{"compound": "α-AlAsO4", "method": "r²SCAN", "phonon free energy at 50 K [meV/atom]": 86, "phonon free energy at 100 K [meV/atom]": 85, "phonon free energy at 200 K [meV/atom]": 76, "phonon free energy at 298 K [meV/atom]": 61, "phonon free energy at 600 K [meV/atom]": -16, "phonon free energy at 1000 K [meV/atom]": -171}
{"compound": "AlAgS2", "space_group": "Pna21, No. 33", "method": "r²SCAN", "Al–S nearest-neighbor distance [angstrom]": 2.25, "Ag–S nearest-neighbor distance [angstrom]": 2.54}
{"compound": "PtCa6O8", "space_group": "Fm-3m, No. 225", "system": "positive charge carriers (holes)", "method": "r²SCAN+SOC", "thermoelectric power at 600 K and a carrier density of 1e+18 cm⁻³ [μV/K]": 776, "thermoelectric power at 600 K and a carrier density of 1e+19 cm⁻³ [μV/K]": 577, "thermoelectric power at 600 K and a carrier density of 1e+20 cm⁻³ [μV/K]": 379, "thermoelectric power at 600 K and a carrier density of 1e+21 cm⁻³ [μV/K]": 176}
{"compound": "Sr3Ge2B6O16", "space_group": "P-1, No. 2", "method": "r²SCAN", "energy above the convex hull [meV/atom]": 0.0, "E_coh [eV/atom]": 6.24, "volumetric mass density [g/cc]": 4.10}
{"compound": "Sr2Nb2O7", "space_group": "Cmcm", "measured": "Sr2Nb2O7 (layered perovskite, Cmc21): band gap = 3.9 eV", "method": "r²SCAN", "computed smallest direct band-gap energy Eg,dir [eV]": 2.85}
{"compound": "Ti2ZrBa3O9", "space_group": "P-3m1, No. 164", "system": "electron transport", "method": "r²SCAN+SOC", "thermoelectric power at 900 K and a carrier density of 1e+18 cm⁻³ [μV/K]": -766, "thermoelectric power at 900 K and a carrier density of 1e+19 cm⁻³ [μV/K]": -567, "thermoelectric power at 900 K and a carrier density of 1e+20 cm⁻³ [μV/K]": -370, "thermoelectric power at 900 K and a carrier density of 1e+21 cm⁻³ [μV/K]": -178}
{"compound": "LaMoO4", "space_group": "Cmcm", "system": "at 600 K", "method": "r²SCAN+U", "lattice thermal conductivity [W/(m·K)]": 2.7, "monoisotopic lattice thermal conductivity [W/(m·K)]": 2.7, "lattice thermal conductivity at a grain size of 100 nm [W/(m·K)]": 2.3, "phonon thermal diffusivity Dph [mm²/s]": 1.1, "constant-volume volumetric heat capacity ρc_v [MJ/(m³ K)]": 2.53, "heat-capacity-weighted anharmonic linewidth (% of frequency)": 7.3}
{"compound": "SrNiS2O8", "space_group": "R-3, No. 148", "system": "at 300 K", "method": "r²SCAN+U", "size of cubic forces relative to harmonic forces in per cent for classical thermal motion": 12, "four-phonon percentage of the total scattering rate of heat-carrying phonons": 14, "coherence contribution to lattice thermal conductivity in percent": 12}